Within LDA, a bilayer of α-In2Se3-type In2S3 (fourfold side up) on α-In2Se3-type In2S3 (fourfold side down) in AbBcA AcBbA stacking (in-plane lattice strained +4% along both axes, site letters run upward, cations lowercase and anions uppercase) (remark: not checked against measurements) is found to have a stacking energy with respect to AbBcA BaCcB of 117.74 meV per unit cell and an interlayer separation measured between the facing planes of atoms of 3.685 Å.